DFT-PBEsol gives Y2Re4SiGeC2 (Amm2) (at 6 GPa) a DOS near EF (about ±0.2 eV) of 0.476 states/eV per atom.
MS2 predicts that PtNi3 (Pmmm) (+2.4% uniaxial strain along [010]) (remark: doubtful: the cells may be in different spin or electronic states, so their differences needn't come from the stated change) has a DOS near EF (about ±0.2 eV) of 0.897 states/eV per atom, an average band velocity magnitude at EF of 3.358 10⁵ m/s, a spin polarization near the Fermi level of -63.50 % and a largest local spin magnetic moment μ_spin of 0.835 Bohr magnetons.
HSE06@PBE predicts that GeSiO4 (Cc) (-1% biaxial strain in the (100) plane) has a calculated smallest direct gap of 6.674 eV.
DFT-PBEsol gives cubic PbTiO3 (Pm-3m) (at 8 GPa) a lowest zone-center optical phonon frequency (negative if imaginary) of -116.3 cm^-1.
DFT-PBEsol gives CaH12O6Br2 (P321) (+1% uniaxial strain along [0001], other dimensions held) an elastic strain energy of -0.051 meV/atom and an axial stress under uniaxial loading (tensile positive) of 0.322 GPa.
DFT-r2SCAN predicts that ScB5P6 (P-62m) has a DOS near EF (about ±0.4 eV) of 0.143 states/eV per atom.
DFT-PBEsol gives SrInCrO4 (I4mm) (remark: not the ground state) a formation energy per atom of -2.01 eV/atom.
PET-OMat-S+D3(BJ) (machine-learned potential) predicts that TaNb2VO10 (Pm) has a lowest zone-center optical phonon frequency (negative if imaginary) of -78.66 cm^-1.